With DFT-PBEsol, we obtain for an isolated Ir adatom on Ti(0001) under 3% biaxial compressive strain (remark: a lower site may have been missed; probably depends on the cell's size; the program warned about an electronic state; the clean slab's structure differs between functionals) an adatom–Ti bond length (shortest) at the lowest-barrier diffusion transition state of 2.29 Å, an adatom z coordinate at the saddle point of the easiest hop, with the clean surface's topmost atom at z = 0 of 1.31 Å and a magnitude of the Hirshfeld atomic spin population N↑ − N↓ of the adatom at the easiest hop's saddle point of 0.00 Bohr magnetons.